DFT results

| Formula | Space group | Case | Functional | Remark | Result |
|---|---|---|---|---|---|
| θ-Al2O3 | C2/m | Mg on Al's site, on the Al site with 6 O neighbours at a mean 1.93 Å, net spin 2 μB at charge +1 and 1 μB at charge 0 | HISS + one-dimensional multiphonon theory with HSE06 coupling | from an extrapolated curve; near or past the s-wave limit, so it only shows fast capture; such values missed their lab check badly, and real capture can be far faster | direct multiphonon hole capture cross-section at 300 K, charge state 0 4.4e-15 cm² |
| beta-gallium(III) oxide | - | complex formed by a Ga vacancy and F at the O position, on the Ga site with 4 O neighbours at a mean 1.84 Å and the O site with 3 Ga neighbours at a mean 1.91 Å, net spin 1 μB at charge -1 and 0 μB at charge -2, in a metastable form at charge -2 | r2SCAN + one-dimensional multiphonon theory with HSE06 coupling | the host also self-traps holes; from an extrapolated curve; other routes probably dominate; such values missed their lab check badly, and real capture can be far faster | direct multiphonon hole capture cross-section at 300 K, charge state -2 3e-15 cm² |
| diamond cubic silicon | - | complex formed by substitutional N and substitutional C, net spin 1 μB at charge 0 and 0 μB at charge -1 | HISS + one-dimensional multiphonon theory with HSE06 coupling | other routes probably dominate; such values missed their lab check badly, and real capture can be far faster | σn (direct multiphonon, 300 K, q = 0) 1.5e-17 cm² |
| ordered Hf0.5Zr0.5O2 | Pc, monoclinic | Au at the Hf position, net spin 0 μB at charge -1 and 1 μB at charge -2 | HSE06 + one-dimensional multiphonon theory | from an extrapolated curve; such values missed their lab check badly, and real capture can be far faster | σn (direct multiphonon, 300 K, q = -1) 3.9e-20 cm²; σn (direct multiphonon, 150 K, q = -1) 4.1e-21 cm²; σn (direct multiphonon, 450 K, q = -1) 2.1e-19 cm²; electron capture coefficient Cn at 300 K by direct multiphonon capture, initial charge state -1 3.4e-13 cm³/s; apparent activation energy for thermally activated electron capture, from σn(T) near 300 K, capture at charge -1 0.10 eV |
| rutile stannic oxide | P4_2/mnm, tetragonal | C at the O position, net spin 1 μB at charge +3 and 0 μB at charge +2 | HISS + one-dimensional multiphonon theory with HSE06 coupling | it has rearranged away from the named sites; the same atoms are lower as another defect; a lower electronic state was found; the carrier changes its orbital on the way; one vibration describes it poorly; from an extrapolated curve; other routes probably dominate; such values missed their lab check badly, and real capture can be far faster | σn (direct multiphonon, 300 K, q = +3) 1.2e-15 cm² |
| alpha-quartz silicon dioxide | - | B interstitial, net spin 0 μB at charge -1 and 1 μB at charge -2, in a metastable form at charge -2 | HISS + one-dimensional multiphonon theory with HSE06 coupling | the repulsion is overstated; such values missed their lab check badly, and real capture can be far faster | σn (direct multiphonon, 300 K, q = -1) 2.4e-22 cm² |
| HfO2 (hafnia) | Pca2_1, orthorhombic | Sr at the Hf position, net spin 1 μB at charge +1 and 0 μB at charge 0 | HISS + one-dimensional multiphonon theory with HSE06 coupling | the same atoms are lower as another defect; near or past the s-wave limit, so it only shows fast capture; such values missed their lab check badly, and real capture can be far faster | direct multiphonon hole capture cross-section at 300 K, charge state 0 2.5e-14 cm² |
| α-germanium | - | complex formed by substitutional S and substitutional B, net spin 0 μB at charge +1 and 1 μB at charge 0 | DD-r2SCAN + one-dimensional multiphonon theory with HSE06 coupling | from an extrapolated curve; such values missed their lab check badly, and real capture can be far faster | direct multiphonon hole capture cross-section at 300 K, charge state 0 5.5e-15 cm² |
| cubic diamond (carbon) | - | complex formed by a H interstitial and substitutional As, net spin 0 μB at charge +2 and 1 μB at charge +1 | HSE06 + one-dimensional multiphonon theory | the pair isn't bound at some charges; the carrier changes its orbital on the way; one vibration describes it poorly; depends on where the coupling is taken; such values missed their lab check badly, and real capture can be far faster | direct multiphonon hole capture cross-section at 300 K, charge state +1 3.6e-20 cm²; direct multiphonon hole capture cross-section at 150 K, charge state +1 4.4e-21 cm²; direct multiphonon hole capture cross-section at 450 K, charge state +1 9.8e-20 cm²; hole capture coefficient Cp at 300 K by direct multiphonon capture, initial charge state +1 5.4e-13 cm³/s; apparent activation energy Eσ for hole capture at charge +1, from the cross-section near 300 K 0.07 eV |
| monoclinic ZrO2 | P21/c | interstitial N, net spin 0 μB at charge +3 and 1 μB at charge +2 | HISS + one-dimensional multiphonon theory with HSE06 coupling | the host also self-traps holes; the repulsion is overstated; such values missed their lab check badly, and real capture can be far faster | direct multiphonon hole capture cross-section at 300 K, charge state +2 9.1e-20 cm² |
| hexagonal gallium(III) nitride | - | complex formed by a Ga vacancy and S at the N position, net spin 2 μB at charge 0 and 1 μB at charge -1 | r2SCAN + one-dimensional multiphonon theory with HSE06 coupling | the carrier moves to other atoms on the way, and a lower barrier may exist; other routes probably dominate; such values missed their lab check badly, and real capture can be far faster | direct multiphonon hole capture cross-section at 300 K, charge state -1 1.5e-17 cm² |
| 4H-silicon carbide | - | complex formed by a Si vacancy and Mg at the Si position, on the quasi-cubic site of Si and the quasi-cubic site of Si, net spin 0 μB at charge 0 and 1 μB at charge -1, in a metastable form at charge 0 | HSE06 + one-dimensional multiphonon theory | the same atoms are lower as another defect; may be a broken-symmetry spin state; from an extrapolated curve; near or past the s-wave limit, so it only shows fast capture; depends on where the coupling is taken; such values missed their lab check badly, and real capture can be far faster | direct multiphonon hole capture cross-section at 300 K, charge state -1 1.2e-13 cm²; direct multiphonon hole capture cross-section at 150 K, charge state -1 2.1e-13 cm²; direct multiphonon hole capture cross-section at 450 K, charge state -1 1e-13 cm²; hole capture coefficient Cp at 300 K by direct multiphonon capture, initial charge state -1 1.1e-06 cm³/s; apparent activation energy Eσ for hole capture at charge -1, from the cross-section near 300 K -0.02 eV |
| hexagonal lanthana | - | N at the O position, net spin 1 μB at charge +4 and 2 μB at charge +3, in a metastable form at charge +4 | HISS + one-dimensional multiphonon theory with HSE06 coupling | may be a broken-symmetry spin state; one charge is never the lowest (negative U); the host also self-traps holes; other routes probably dominate; the repulsion is overstated; such values missed their lab check badly, and real capture can be far faster | direct multiphonon hole capture cross-section at 300 K, charge state +3 1.4e-21 cm² |
| zinc-blende InP | F-43m | Rh on In's site, net spin 1 μB at charge +1 and 2 μB at charge 0 | HISS + one-dimensional multiphonon theory with HSE06 coupling | the spin is unsure; from an extrapolated curve; such values missed their lab check badly, and real capture can be far faster | direct multiphonon hole capture cross-section at 300 K, charge state 0 8.1e-16 cm² |
| wurtzite aluminum nitride | - | complex formed by an Al vacancy and C at the N position, net spin 1 μB at charge -1 and 0 μB at charge -2 | r2SCAN + one-dimensional multiphonon theory with HSE06 coupling | one charge is never the lowest (negative U); from an extrapolated curve; other routes probably dominate; such values missed their lab check badly, and real capture can be far faster | direct multiphonon hole capture cross-section at 300 K, charge state -2 1.9e-20 cm² |
| rhombohedral LAO | - | O vacancy, net spin 0 μB at charge +2 and 1 μB at charge +1 | r2SCAN + one-dimensional multiphonon theory with HSE06 coupling | such values missed their lab check badly, and real capture can be far faster | direct multiphonon hole capture cross-section at 300 K, charge state +1 1.5e-23 cm² |
| sinoite (disilicon dinitride oxide) | - | B at the Si position, net spin 2 μB at charge +1 and 1 μB at charge 0 | r2SCAN + one-dimensional multiphonon theory with HSE06 coupling | one charge would lose its carrier to a band; such values missed their lab check badly, and real capture can be far faster | direct multiphonon hole capture cross-section at 300 K, charge state 0 6.2e-19 cm² |
| anatase titania | I4_1/amd, tetragonal | Ni at the Ti position, net spin 0 μB at charge 0 and 1 μB at charge -1 | r2SCAN + one-dimensional multiphonon theory with HSE06 coupling | the same atoms are lower as another defect; other routes probably dominate; such values missed their lab check badly, and real capture can be far faster | σn (direct multiphonon, 300 K, q = 0) 1.5e-21 cm² |
| argutite (germania) | - | Ge vacancy, net spin 2 μB at charge -2 and 1 μB at charge -3 | DD-r2SCAN + one-dimensional multiphonon theory with HSE06 coupling | the carrier changes its orbital on the way; from an extrapolated curve; other routes probably dominate; such values missed their lab check badly, and real capture can be far faster | direct multiphonon hole capture cross-section at 300 K, charge state -3 4.4e-16 cm² |
| beta-silicon nitride | P6_3/m, hexagonal | complex formed by a N vacancy and O at the N position, on the N site with 3 Si neighbours at a mean 1.73 Å and the N site with 3 Si neighbours at a mean 1.74 Å, net spin 0 μB at charge +2 and 1 μB at charge +1, in a metastable form at charge +1 | HSE06 + one-dimensional multiphonon theory | one charge is never the lowest (negative U); the pair isn't bound at some charges; from an extrapolated curve; other routes probably dominate; such values missed their lab check badly, and real capture can be far faster | σn (direct multiphonon, 300 K, q = +2) 4e-21 cm²; σn (direct multiphonon, 150 K, q = +2) 2.7e-21 cm²; σn (direct multiphonon, 450 K, q = +2) 1.1e-20 cm²; electron capture coefficient Cn at 300 K by direct multiphonon capture, initial charge state +2 5.6e-14 cm³/s; apparent activation energy for thermally activated electron capture, from σn(T) near 300 K, capture at charge +2 0.04 eV |
| B3 aluminum arsenide | - | Ge at the Al position, net spin 0 μB at charge +1 and 1 μB at charge 0 | DD-r2SCAN + one-dimensional multiphonon theory with HSE06 coupling | from an extrapolated curve; other routes probably dominate; such values missed their lab check badly, and real capture can be far faster | σn (direct multiphonon, 300 K, q = +1) 2.2e-19 cm² |
| InGaZnO4 (IGZO) | P2/m, monoclinic | complex formed by an In vacancy and Mg at the Zn position, with its cations ordered, on the In site with 6 O neighbours at a mean 2.19 Å, net spin 1 μB at charge -2 and 0 μB at charge -3 | HSE06 + one-dimensional multiphonon theory | the same atoms are lower as another defect; the pair isn't bound at some charges; the carrier changes its orbital on the way; from an extrapolated curve; other routes probably dominate; such values missed their lab check badly, and real capture can be far faster | direct multiphonon hole capture cross-section at 300 K, charge state -3 6.3e-15 cm²; direct multiphonon hole capture cross-section at 150 K, charge state -3 8.7e-15 cm²; direct multiphonon hole capture cross-section at 450 K, charge state -3 5.6e-15 cm²; hole capture coefficient Cp at 300 K by direct multiphonon capture, initial charge state -3 5.2e-08 cm³/s; apparent activation energy Eσ for hole capture at charge -3, from the cross-section near 300 K -0.01 eV |
| cuprite (copper(I) oxide) | - | H interstitial, net spin 1 μB at charge 0 and 0 μB at charge -1, in a metastable form at charge -1 | r2SCAN + one-dimensional multiphonon theory with HSE06 coupling | one charge would lose its carrier to a band; such values missed their lab check badly, and real capture can be far faster | σn (direct multiphonon, 300 K, q = 0) 7.9e-21 cm² |
| BN (boron nitride) | F-43m, cubic | H interstitial, net spin 1 μB at charge 0 and 0 μB at charge -1, in a metastable form at charge 0 | r2SCAN + one-dimensional multiphonon theory with HSE06 coupling | depends on where the coupling is taken; such values missed their lab check badly, and real capture can be far faster | σn (direct multiphonon, 300 K, q = 0) 2.1e-15 cm² |
| tetragonal SrTiO3 | I4/mcm | Pt on Ti's site, net spin 0 μB at charge 0 and 1 μB at charge -1 | HSE06 + one-dimensional multiphonon theory | depends on the cell's size; may include a distortion of the host itself; from an extrapolated curve; such values missed their lab check badly, and real capture can be far faster | σn (direct multiphonon, 300 K, q = 0) 1.3e-20 cm²; σn (direct multiphonon, 150 K, q = 0) 1.5e-23 cm²; σn (direct multiphonon, 450 K, q = 0) 2.3e-19 cm²; electron capture coefficient Cn at 300 K by direct multiphonon capture, initial charge state 0 1.5e-13 cm³/s; apparent activation energy for thermally activated electron capture, from σn(T) near 300 K, capture at charge 0 0.21 eV |
| cubic yttria | Ia-3, cubic | Ca at the Y position, on the Y site with 6 O neighbours at a mean 2.28 Å, net spin 2 μB at charge +1 and 1 μB at charge 0 | DD-r2SCAN + one-dimensional multiphonon theory with HSE06 coupling | the same atoms are lower as another defect; the host also self-traps holes; from an extrapolated curve; such values missed their lab check badly, and real capture can be far faster | direct multiphonon hole capture cross-section at 300 K, charge state 0 7.7e-15 cm² |
| zincite (zinc(II) oxide) | - | Ru at the Zn position, net spin 0 μB at charge +2 and 1 μB at charge +1, in a metastable form at charge +1 | HSE06 + one-dimensional multiphonon theory | a lower electronic state was found; such values missed their lab check badly, and real capture can be far faster | direct multiphonon hole capture cross-section at 300 K, charge state +1 1.3e-19 cm²; direct multiphonon hole capture cross-section at 150 K, charge state +1 5.5e-21 cm²; direct multiphonon hole capture cross-section at 450 K, charge state +1 7.6e-19 cm²; hole capture coefficient Cp at 300 K by direct multiphonon capture, initial charge state +1 1.2e-12 cm³/s; apparent activation energy Eσ for hole capture at charge +1, from the cross-section near 300 K 0.12 eV |
| zinc-blende GaAs | F-43m | S on As's site next to a vacancy of Ga, net spin 2 μB at charge 0 and 1 μB at charge -1 | r2SCAN + one-dimensional multiphonon theory with HSE06 coupling | the spin is unsure; depends on the cell's size; from an extrapolated curve; near or past the s-wave limit, so it only shows fast capture; such values missed their lab check badly, and real capture can be far faster | direct multiphonon hole capture cross-section at 300 K, charge state -1 1.5e-13 cm² |
| bixbyite indium(III) oxide | - | Ir at the In position, on the In site with 6 O neighbours at a mean 2.18 Å, net spin 2 μB at charge +2 and 1 μB at charge +1 | r2SCAN + one-dimensional multiphonon theory with HSE06 coupling | the host also self-traps holes; from an extrapolated curve; the repulsion is overstated; depends on where the coupling is taken; such values missed their lab check badly, and real capture can be far faster | direct multiphonon hole capture cross-section at 300 K, charge state +1 1.7e-20 cm² |
| zinc-blende SiGe | F-43m | B on Si's site next to a vacancy of Si, an ordered alloy, net spin 1 μB at charge -2 and 0 μB at charge -3 | HISS + one-dimensional multiphonon theory with HSE06 coupling | the spin is unsure; the same atoms are lower as another defect; a lower electronic state was found; the pair isn't bound at some charges; such values missed their lab check badly, and real capture can be far faster | σn (direct multiphonon, 300 K, q = -2) 9.9e-19 cm² |
| MgO | Fm-3m | Pt on Mg's site, net spin 0 μB at charge +2 and 1 μB at charge +1 | r2SCAN + one-dimensional multiphonon theory with HSE06 coupling | the carrier changes its orbital on the way; from an extrapolated curve; other routes probably dominate; such values missed their lab check badly, and real capture can be far faster | σn (direct multiphonon, 300 K, q = +2) 4.5e-18 cm² |
| zinc-blende CdTe | F-43m | Sb on Cd's site, net spin 1 μB at charge +2 and 0 μB at charge +1 | HSE06 + one-dimensional multiphonon theory | other routes probably dominate; such values missed their lab check badly, and real capture can be far faster | direct multiphonon hole capture cross-section at 300 K, charge state +1 4.5e-20 cm²; direct multiphonon hole capture cross-section at 150 K, charge state +1 1.1e-20 cm²; direct multiphonon hole capture cross-section at 450 K, charge state +1 7.2e-20 cm²; hole capture coefficient Cp at 300 K by direct multiphonon capture, initial charge state +1 5.9e-13 cm³/s; apparent activation energy Eσ for hole capture at charge +1, from the cross-section near 300 K 0.04 eV |